First-principles data

Crystal, System, Method, Remark, Result
wurtzite AlN with Be replacing Al at the 180° domain wall on (21-30), "stepped IDB* (a kink each 2½ cells), propagating through movement of those kinks, net defect charge -1, one defect in each 82 Å² of wall", r2SCAN on r2SCAN+rVV10 geometries, not checked against measurements, clean-wall barrier for an equal wall area 1.027 eV
amorphous In-Zn-O with In:Zn = 1:1, "O atom (bonded to 1 In and 3 Zn at 2.00 to 2.08 Å), quenched sample no. 4, free of defects", LAK on r2SCAN geometries, such values missed their lab check; a learned potential made the glass, ¹⁷O quadrupole coupling C_Q (eQV_zz/h) 3.35 MHz
hydrogen interstitial (H_i) in amorphous In2O3, 180-atom model no. 6, r2SCAN + transition-state theory, a learned potential made the glass; not checked against measurements, D_H/D_D at 100 °C 2.7; D_H/D_D at 200 °C 2.2; D_H/D_D at 300 °C 1.9; D_H/D_D at 400 °C 1.7
polar orthorhombic (Pca21) Hf0.5Zr0.5O2 with Sc on 6.25% of the cation sites and compensating vacancies on 1.56% of the O sites, "(001) film at +1% biaxial strain, one quasi-random Hf15Zr15Sc2O63 cell, uniform polarization reversal with oxygen crossing the cation planes, through Pbcm", HSE06 on r2SCAN+rVV10 geometries, not checked against measurements, polarization reversal barrier 183.7 meV per formula unit